| compound | system | method | remark | coverage-induced change in adsorption energy from the clean surface (positive if weaker) [eV] |
|---|---|---|---|---|
| SiH₃CH₃ adsorbed on Ni-terminated δ-Ni₂Si(100) (axes b < a < c) precovered with 5.7 Cl per nm² | 1.05 nm² cell | optB88-vdW//rev-vdW-DF2 | the same calculation in rev-vdW-DF2 missed its lab check on clean surfaces; it may split as it lands | 0.26 |
| (CH₃)₃CN-precovered Mo(110) (2.9 (CH₃)₃CN per nm²) with adsorbed COOH | 1.75 nm² cell | RPBE//rev-vdW-DF2 | the same calculation in rev-vdW-DF2 missed its lab check on clean surfaces; the clean surface's cell may differ in width | 0.61 |
| Rh(MeCp) adsorbed on Rh(211) precovered with 5.6 O per nm² | 1.07 nm² cell | r2SCAN+rVV10//rev-vdW-DF2 | the same calculation in rev-vdW-DF2 missed its lab check on clean surfaces; an adsorbate's ring lies on the surface, and has nearly left its metal; the search may have missed a lower arrangement of the layer; the slab's lower magnetic state isn't used; it binds differently on the clean surface | 0.61 |
| O₂ on Ir(111) in the presence of preadsorbed Cp (1.9 × 10¹⁴ cm⁻²) | 1.61 nm² cell | optB88-vdW//rev-vdW-DF2 | the same calculation in rev-vdW-DF2 missed its lab check on clean surfaces; an adsorbed state may be short-lived; the layer has a lower arrangement that the search missed; the clean surface's cell may differ in width | -0.13 |